Calculated properties

compound; symmetry; case; method; remark; result
melt-quenched amorphous InGaZnO4 (quench rate 3 K/ps); -; O atom (neighbours Ga at 1.85 Å (which has 5 O), Zn at 1.92 Å (4 O), In at 2.22 Å (6 O)), pristine structure from quench run 5, 1 eV line broadening, absolute energy scale set by the measured peak of ZnO; r²SCAN with a full core hole; "such values missed their lab check; a learned potential made the glass"; "O K-edge absorption onset at a cross section of 0.25 Mb 531.98 eV; center of gravity of the O K-edge absorption from 528 to 548 eV 538.30 eV; O K-edge XAS peak position (1st of 3 peaks) 534.1 eV; energy of the 2nd of 3 peaks in the O K-edge XANES 536.7 eV; O K-edge XANES peak position (peak 3 of 3) 544.5 eV"
second transition state in the aqueous cleavage of the Si-O bond of Si(OH)F2-OSi(OH)3 (a cluster model of SiO2) by HF with H3PO4; -; "3 further explicit waters, etchant at 1 mol/L, its parts already together, associative path; at this point: H transfer"; ωB97M-V/SMD//B3LYP-D4; -; "Si–O(leaving group) Wiberg bond index 0.40; IAO charge on the central Si atom 2.02 e; leaving-oxygen IAO charge -0.91 e"
CH3CNHCH2(a) → CH3CNHCH(a) + H(a) on CoSi2(110)-Co/Si; -; -; harmonic transition-state theory on r²SCAN+rVV10//rev-vdW-DF2; the same calculation in rev-vdW-DF2 missed its lab check on barriers; "log10 k_fwd (s⁻¹) at 200 °C 5.9; log10 k_fwd (s⁻¹) at 300 °C 7.3; log10 k_fwd (s⁻¹) at 400 °C 8.3; log10 of the site-normalized backward rate constant in s⁻¹ at unit coverages, 300 °C 6.8"
hydroxylated wurtzite ZnO(0001) (5.6 bridging OH/nm²); -; "O atom (in HO2; bonded to O, and to Zn of the surface; accepting an H bond from O) of reacted H2O2 (split into HO2 (on Zn) and H (on O)), surface concentration Γ = 0.92 nm⁻²"; r²SCAN ΔSCF on r²SCAN+rVV10 geometries; "not checked against measurements; the slab has an unscreened polarization field; other products may be lower"; ΔE_B^IS(O 1s) with respect to O bound to H and O in gaseous H2O2 -3.04 eV
gas-phase oxidative addition of SiH2Cl2 to Cu(acac) to form CuH(SiHCl2)(acac); -; acac: acetylacetonate; transition-state theory with Eckart tunneling on PBE0-D3(BJ)//ωB97X-D3(BJ); "the same calculation in ωB97M-V missed its lab check on rates; a lower saddle may exist; needs a change of spin, so may be far slower; may be far slower at low pressure; a path in another spin may be far faster"; "log10 k_HPL (triplet pathway, T = 100 °C, k in cm³/molecule/s) -40.3; log10 k_HPL (triplet pathway, T = 200 °C, k in cm³/molecule/s) -34.9; log10 k_HPL (triplet pathway, T = 300 °C, k in cm³/molecule/s) -31.4; log10 k_HPL (triplet pathway, T = 400 °C, k in cm³/molecule/s) -28.9"
non-crystalline In–Ga–Zn oxide with [In]:[Ga]:[Zn] = 3:1:1; -; "Zn atom (bonded to 4 O; 3.67 Å from the defect) at an O vacancy with one H 3.6 Å away (charge -1; as H on metal; the missing O was bonded to 2 In and 1 Zn; the metals nearest to the vacant site are In at 1.6 Å, In at 2.1 Å, In at 2.2 Å, Zn at 2.6 Å and Zn at 3.1 Å)"; r²SCAN; "not checked against measurements; a learned potential made the glass; it may ionize in a larger cell; metals trap two of the electrons, and in HSE06 such forms are almost never as stable as charge +1; without the cell's charged background, about 0.2 eV higher per unit of positive charge; with the core hole its sign may differ"; "initial-state zinc 1s core-electron binding energy minus its mean value in the film without defects -0.13 eV; change in the atom's initial-state Zn 1s binding energy on introducing the defect 0.05 eV"
amorphous ternary oxide containing indium and zinc in a mole ratio of 5 to 1; -; "O atom (bonded to 4 In; 3.50 Å from the defect) at interstitial H (charge -1; as H on metal; nearest metals In at 1.9 Å, In at 2.0 Å, In at 2.9 Å, In at 3.1 Å and In at 3.3 Å)"; HSE06 on r²SCAN geometries; "such values missed their lab check; a learned potential made the glass; usually not the lowest form at this charge; includes a lasting rearrangement of the glass"; NQCC C_Q for ¹⁷O 2.43 MHz
PH3 adsorbate on a clean GaSb(110) substrate; -; molecular adsorption, coverage 0.63 nm⁻²; r²SCAN+rVV10; -; "Bader charge on the adsorbate (net, positive for electron loss) 0.11 e; vacuum level shift upon adsorption -0.41 eV"
additional F atom in a-Ta4N; -; single cell, highest saddle along the lowest-barrier percolating path, neighbours Ta at 2.15, 2.17, 2.23, 2.30 Å, no ZPE; PBEsol on rescaled r²SCAN geometries; "not checked against measurements; for H in metallic glasses such barriers are mostly above the measured ones; a learned potential made the glass"; permeation activation energy E_P per atom with respect to F2 gas -1.06 eV
MgO; Fm-3m; Re on Mg's site, net spin 2 μB at charge +3 and 3 μB at charge +2; HSE06; such values missed their lab check; "ΔE_rel at q = +3, initial geometry q = +2 1.16 eV; Huang–Rhys factor S for relaxation in charge state +3 from the geometry of charge state +2 14; effective vibrational energy ħΩ of the charge +3 state along the +3/+2 configuration coordinate 79 meV; ΔE_rel at q = +2, initial geometry q = +3 1.21 eV; Huang–Rhys factor S for relaxation in charge state +2 from the geometry of charge state +3 15; effective vibrational energy ħΩ of the charge +2 state along the +3/+2 configuration coordinate 76 meV"
transition state 2 along the aqueous HF + H3O⁺ pathway cleaving Si-N in SiF3-NHSiF3, a cluster representing silicon nitride; -; "3 further explicit waters, etchant at 1 mol/L, its parts already together, associative path; at this point: H transfer"; B3LYP-D4/C-PCM; -; "Si–N distance to the leaving group 1.826 angstrom; modulus of the imaginary frequency ω_i 702 cm-1"
pristine GaAs (110) facet; -; "surface As atom (bonded to H and 3 Ga; 0.4 Å below the adsorbate-free surface's top heavy atom) beside the adsorbed product of the step H2S → SH* + H* (H2S dissociates at a bond to H), surface concentration Γ = 0.74 nm⁻²"; r²SCAN ΔSCF on r²SCAN+rVV10 geometries; "its lab check passed, but had no case like this; the product may have lower forms"; "As 3d5/2 BE shift from the substrate signal 0.62 eV; As 3d5/2 CLS in the initial-state approximation, relative to the substrate peak 0.24 eV; final-state component of the As 3d5/2 CLS (referenced to the substrate line) 0.38 eV"
elementary step Si2H6* → SiH3SiH2* + H* on the Si-precovered (15.8 per nm²) Si-terminated PtSi(011) surface, axes b < a < c; -; cell cross-section 1.58 nm^2; rev-vdW-DF2; "this method missed its lab check on clean surfaces' barriers; the search may have missed a lower arrangement of the layer"; "E_TS − E_IS, with the adsorbed reactant as initial state 0.66 eV; energy of the activated complex relative to the reactant in the gas phase 0.24 eV"
free-standing (100) nanosheet of β-Ga2O3 (C2/m) containing 6 layers of cations; -; indexed on a 12.2 × 3.0 × 5.8 Å cell, 2×1 cell, bare, doped with 2 N for O and 1 O vacancy per 35 Å² cell, dopants in the second cation layer; one-shot HSE06 on r²SCAN+rVV10 orbitals and geometries; "not checked against measurements; the k-mesh can miss a band edge"; "vacuum level on the side nearer the dopants minus the valence band edge energy 6.60 eV; IE (face away from the dopants) 7.79 eV; E_EA at the dopant-side face 3.69 eV; surface electron affinity on the side of the slab furthest from the dopant atoms 4.87 eV; calculated E_g (counting any surface states) 2.92 eV"
acetic acid adsorbed on bare diamond(100), with symmetric dimers (2×1); -; molecular adsorption, coverage 0.99 nm⁻²; HSE06-D3//r²SCAN+rVV10; "the same calculation in r2SCAN+rVV10 missed its lab check; at best metastable, as a reacted form is lower in r2SCAN+rVV10"; adsorption energy, negative when adsorption is favourable -2.12 eV
a free-standing (100) film of 6 cation layers cut from polar orthorhombic (Pca21) Hf0.5Zr0.5O2; -; polar axis c, Hf and Zr in alternate planes, with 2 H2O taken up on each face per 26 Å² cell; one-shot HSE06 on r²SCAN+rVV10 orbitals and geometries; "not checked against measurements; the bare film is only metastable; sensitive to the arrangement of H"; ionisation energy minus that of the adsorbate-free film (taken from the bulk valence band edge, mean of both sides) -1.64 eV
amorphous ternary oxide containing indium and gallium in a mole ratio of 1 to 5; -; "In atom (neighbours O at 2.07, 2.11, 2.16, 2.18, 2.24 and 2.24 Å; nearest metal Ga at 2.88 Å; 3.06 Å from the defect) at interstitial H (charge +1; as a hydroxyl; nearest metals Ga at 2.4 Å, Ga at 2.6 Å, Ga at 2.9 Å, Ga at 2.9 Å and In at 3.1 Å)"; HSE06 on r²SCAN geometries; "such values missed their lab check, which had only other elements; a learned potential made the glass; includes a lasting rearrangement of the glass"; "nuclear quadrupole interaction constant C_Q(¹¹⁵In) -227 MHz; quadrupolar asymmetry parameter η_Q 0.42"
Ga on W's site in amorphous W2C; -; mean over sites; r²SCAN; "not checked against measurements; a learned potential made the glass"; substitution energy with bulk Ga and bulk W as reference states 0.62 eV
a 6-layer stack of BN in Ab Bc Ca Ab Ca Ab stacking; -; sites lettered from the bottom, anions in capitals; optB86b-vdW; not checked against measurements; "E_VBM − E_vac (top side) -5.577 eV; conduction band minimum relative to the top vacuum level -1.597 eV"
amorphous In-Ga-Zn oxide (In:Ga:Zn = 2:1:1); -; "H atom (neighbours Zn at 1.68 Å (which has 3 O), Zn at 1.77 Å (3 O), In at 2.44 Å (4 O); nearest O at 2.59 and 2.69 Å) at an O vacancy with one H 2.0 Å away (charge 0; as H on metal; the missing O was bonded to 1 In, 1 Ga and 1 Zn; the metals nearest to the vacant site are Ga at 1.7 Å, In at 2.3 Å, Zn at 2.6 Å, Zn at 2.9 Å and Ga at 3.4 Å)"; r²SCAN; "a learned potential made the glass; this form is never the stable one in HSE06"; atomic s spin population ρ_s in the PAW sphere 0.023 electrons
amorphous ternary oxide containing indium and gallium in a mole ratio of 1 to 1; -; "O atom (bonded to 2 In and 2 Ga; to 3 In and 1 Ga without the defect; 2.70 Å from the defect) at interstitial H (charge -1; as H on metal; nearest metals In at 1.8 Å, In at 2.1 Å, Ga at 2.7 Å, In at 3.2 Å and Ga at 3.4 Å)"; HSE06 on r²SCAN geometries; "such values missed their lab check; a learned potential made the glass; usually not the lowest form at this charge; includes a lasting rearrangement of the glass"; NQCC C_Q for ¹⁷O 2.70 MHz
Pca2_1 HfO2 (101) slab in vacuum (8 cation layers); -; polar direction c, N-for-O substitution on the positive side and F-for-O on the negative side, each at 1 per 36 Å²; r²SCAN+rVV10; "not checked against measurements; the bare film is only metastable"; "energy change from the bare film (per pair of charges put on the faces, taking up HF and NH3 and giving off H2O, negative if favorable) -0.436 eV; ionisation energy minus that of the adsorbate-free film (taken from the bulk valence band edge, mean of both sides) 0.45 eV"
α-cristobalite SiO2(101) surface with 4.9 single silanol groups per nm²; -; "band of the Si-O stretch of O bonded to Hf and Si (mixed with the Hf-O stretch of O bonded to Hf and Si; one mode per cell) at the reacting site after the step O-H* + HfI4 → O-HfI3* + HI, supercell cross-section 1.6 nm²"; rev-vdW-DF2; "such values missed their lab check in r2SCAN+rVV10; the product may have lower forms"; harmonic frequency 989 cm-1
amorphous ternary oxide containing indium and gallium in a mole ratio of 2 to 1; -; O atom (bonded to 1 In and 2 Ga at 1.80 to 2.13 Å), undefected host, quenched structure no. 6; r²SCAN; "such values missed their lab check; a learned potential made the glass"; "NQCC C_Q for ¹⁷O 5.97 MHz; quadrupolar asymmetry parameter η_Q 0.31"